Computed values

| formula | system | method | remark | result |
|---|---|---|---|---|
| SiO<sub>2</sub>(0001) (α-quartz, 9.7 geminal silanols/nm²) | C atom (in C3H10N, which has no bond to the surface; bonded to 2 H, N and C) of reacted HNEtMe (turned into C3H10N (with H from the slab, with no bond to the surface)), adsorbate coverage of 0.70 per nm² | HSE06 ΔSCF on r2SCAN+rVV10 geometries | its lab check passed, but had no case like this; other products may be lower | core-level C 1s binding energy (from the vacuum level of the adsorbate-free surface, calibrated to one measured line) 292.57 eV |
| aminated monoclinic HfO2(001), with 3.8 bridging NH2 and 3.8 bridging OH per nm² | C atom (bonded to 2 O and C, and to N of the surface) of intact adsorbed acetic acid, coverage 0.95 per nm² | r2SCAN ΔSCF on r2SCAN+rVV10 geometries | its lab check passed, but had no case like this; the surface is metastable, as it has a lower form; at best metastable, as a reacted form is lower; a bond of the surface opens | core-level C 1s binding energy (from the vacuum level of the adsorbate-free surface, calibrated to one measured line) 293.59 eV |
| bare Cu(111) | C atom (in C4H13AlN; bonded to 3 H and C) of reacted AlH3(NEtMe2) (split into C4H13AlN (on Cu) and H (on Cu)), coverage 1.14 per nm² | PBEsol ΔSCF on r2SCAN+rVV10 geometries | its lab check passed, but had no case like this; other products may be lower; the hole is probably overscreened in this small cell | core-level C 1s binding energy (from the Fermi level, calibrated to one measured line) 285.32 eV |
| bare Ru(0001) surface | C atom (bonded to 3 H and O) of intact adsorbed SiMe3(OMe), adsorbate coverage of 0.99 per nm² | PBEsol ΔSCF on r2SCAN+rVV10 geometries | its lab check passed, but had no case like this | core-level C 1s binding energy (from the Fermi level, calibrated to one measured line) 285.94 eV |